reduced-density amorphous InGaZnO₄ (ρ = 5.53 g cm⁻³), In atom (with a share of the trapped electrons; neighbours O at 2.11, 2.13 and 2.41 Å; nearest metal Zn at 2.61 Å; 4.38 Å from the defect) at interstitial H (charge -1; as a hydroxyl; nearest metals Zn at 2.5 Å, Zn at 2.5 Å, Zn at 2.7 Å, Zn at 3.2 Å and Zn at 3.6 Å) by LAK ΔSCF on r2SCAN geometries (remark: not checked against measurements; a learned potential made the glass; it may ionize in a larger cell; metals trap two of the electrons, and in HSE06 such forms are almost never as stable as charge +1; includes a lasting rearrangement of the glass; without the cell's charged background, about 0.2 eV higher per unit of positive charge) => EB(In 3d) − ⟨EB(In 3d, defect-free film)⟩ -0.80 eV